Calculated properties

Pb3HgSeTe3 [Amm2] / GGA-PBE (remark: doubtful: it includes the strain energy of another functional's geometry) / enthalpy of formation: -0.36 eV per atom